First-principles data

When Cu on B's site in cubic BAs in F-43m (net spin 2 μB at charge 0 and 1 μB at charge -1) is calculated with r2SCAN meta-GGA (remark: the spin is unsure; such energies were too low in their lab check), the classical (Franck-Condon) emission energy for radiative electron capture at charge 0 is 0.99 eV, the vertical photoionisation energy for electron release from charge state -1 is 1.10 eV, the vertical transition energy for radiative hole capture, initial charge state -1 is 0.28 eV and the vertical optical transition energy for hole ionization at q = 0 is 0.39 eV.